Computed values

[PBE0-D3(BJ)] gaseous Hf(NMe2)3(NEtMe): shortest center-to-ligand Hf-N distance = 2.034 Å, r_max(Hf–N), central atom to ligand = 2.040 Å, q(Hf) of the central atom, IAO = 1.36 e, q_Bader(Hf), central atom = 2.44 e
[PBE0-D3(BJ)] gaseous [Hf(NCO)4]2: shortest center-to-ligand Hf-N distance = 2.003 Å, r_max(Hf–N), central atom to ligand = 2.289 Å, q(Hf) of the central atom, IAO = 1.55 e, q_Bader(Hf), central atom = 2.66 e, through-space distance between the two central atoms = 3.641 Å
[PBE0-D3(BJ)] gaseous Hf(NHEt)(NMe2)3: shortest center-to-ligand Hf-N distance = 2.037 Å, r_max(Hf–N), central atom to ligand = 2.044 Å, q(Hf) of the central atom, IAO = 1.38 e, q_Bader(Hf), central atom = 2.45 e
[PBE0-D3(BJ)] gaseous [Hf(NMe2)4]2: shortest center-to-ligand Hf-N distance = 2.050 Å, r_max(Hf–N), central atom to ligand = 2.407 Å, q(Hf) of the central atom, IAO = 1.37 e, q_Bader(Hf), central atom = 2.49 e, through-space distance between the two central atoms = 3.561 Å